First-principles data

* CSe2 (Cmce): r2SCAN+rVV10 (remark: doubtful: it includes the strain energy of another functional's geometry) ΔE (vs. P42/mnm phase) -22.40 meV per atom